## GeSi2N4 (P21/m), Ga substituting for Si (site 2 of 2), 25% Ga
HSE06 results
calculated largest spacing between adjacent energy levels near the Fermi level: 3.598 eV
calculated gap between the highest occupied and lowest unoccupied levels: 0.000 eV
cell spin magnetic moment: 1 Bohr magnetons
max. atomic spin moment ms: 0.390 Bohr magnetons

## double perovskite Ba2YSbO6, Sn dopant on a Sb site (Sn_Sb), 1/4 substitution
HSE06 results
calculated largest spacing between adjacent energy levels near the Fermi level: 5.335 eV
calculated gap between the highest occupied and lowest unoccupied levels: 0.000 eV
max. atomic spin moment ms: 0.068 Bohr magnetons

## chalcopyrite MgSiP2 (I-42d), W substituting for Si, 1 in 10
r2SCANh results
calculated largest spacing between adjacent energy levels near the Fermi level: 1.057 eV
calculated gap between the highest occupied and lowest unoccupied levels: 0.881 eV
experiment: undoped MgSiP2 (chalcopyrite, I-42d): band gap = 2.03 eV

## Rb2SiS3 (C2/m)
PBE0 results
calculated largest spacing between adjacent energy levels near the Fermi level: 4.688 eV
calculated gap between the highest occupied and lowest unoccupied levels: 4.688 eV

## Cs2NaTlF6 (Fm-3m), Si dopant on a Tl site (Si_Tl), 1/4 substitution
TASK results
remark: doubtful
calculated largest spacing between adjacent energy levels near the Fermi level: 5.110 eV

## Fr2ScAgCl6 (I4/mmm)
HSE06 results
calculated largest spacing between adjacent energy levels near the Fermi level: 4.930 eV
calculated gap between the highest occupied and lowest unoccupied levels: 4.930 eV

## BaAl4O7 (C2/c), Si substituting for Al (site 2 of 2), 1 in 8
HSE06 results
calculated largest spacing between adjacent energy levels near the Fermi level: 4.851 eV
calculated gap between the highest occupied and lowest unoccupied levels: 0.000 eV

## Sc3In3Ga2N8 (P2/m), Si dopant on a Ga site (Si_Ga) (site 2 of 2), 1/4 substitution
r2SCAN results
calculated largest spacing between adjacent energy levels near the Fermi level: 1.164 eV
calculated gap between the highest occupied and lowest unoccupied levels: 0.000 eV

## CuFeSe2 (P-42m), Pt dopant on a Cu site (Pt_Cu) (6-fold site), 1/8 substitution
HSE06 results
remark: doubtful: the k-mesh, or the interpolation on it, may be too coarse
calculated largest spacing between adjacent energy levels near the Fermi level: 0.939 eV
cell spin magnetic moment: 0.249 Bohr magnetons

## EuBrI (Pnma), neutral Br vacancy (V_Br), 24-atom supercell
HSE06 results
remark: doubtful
calculated largest spacing between adjacent energy levels near the Fermi level: 1.812 eV

## Cd3Hg3S4Te2 (P3m1)
HISS results
calculated largest spacing between adjacent energy levels near the Fermi level: 0.244 eV
calculated gap between the highest occupied and lowest unoccupied levels: 0.244 eV

## Ca5As4P4 (C2/m), Bi dopant on an As site (Bi_As), 1/8 substitution
LDA results
calculated largest spacing between adjacent energy levels near the Fermi level: 0.632 eV
calculated gap between the highest occupied and lowest unoccupied levels: 0.632 eV